Calculated properties

In3GaN4 (Cm) by HSE06 with spin-orbit coupling where it matters, at 300 K => electron density-of-states effective mass (HSE06) 0.10 m₀
In3AsP2 (Cc) by HSE06 with spin-orbit coupling where it matters, at 300 K => electron density-of-states effective mass (HSE06) 0.07 m₀
Ge3Te2Se (P3m1) by HSE06 with spin-orbit coupling where it matters, at 300 K => electron density-of-states effective mass (HSE06) 0.63 m₀